transition-state theory on RPBE with r2SCAN+rVV10's prefactor predicts that a single Ti atom adsorbed on Cu(100) (remark: the same calculation in r2SCAN+rVV10 missed its lab check on barriers) has a site-to-site jump frequency per path along the easiest direction at 25 °C of 100000 s⁻¹, a site-to-site jump frequency per path along the easiest direction at 100 °C of 3.3e+06 s⁻¹, a site-to-site jump frequency per path along the easiest direction at 250 °C of 1.8e+08 s⁻¹ and a site-to-site jump frequency per path along the easiest direction at 400 °C of 1.6e+09 s⁻¹.